First-principles data

low-density amorphous InGaZnO$_4$ (5.24 g/cm³) with one O atom replaced by Cl, at E$_F$ = E$_{CBM}$, against ½Cl$_2$ and ½O$_2$ by HSE06 (relaxed in HSE06) (remark: a learned potential made the glass; not checked against measurements; some of its traps are shallow in r2SCAN, and may ionise in a larger cell) -> standard deviation over sites of the formation energy (charge -1) 0.48 eV